Computed values

Within r²SCAN ΔSCF, the O atom (of those within 4 Å) whose 1s level changes most at interstitial H (charge -1) in a-InGaZnO4 (low density, 4.75 g/cc) (remark: not checked against measurements; a learned potential made the glass; some sites aren't minima in HSE06; some sites include a lasting rearrangement of the glass; most sites probably have a lower form) is found to have a scatter (1σ) of the core-level O 1s binding-energy shift (over 32 sites) of 0.47 eV.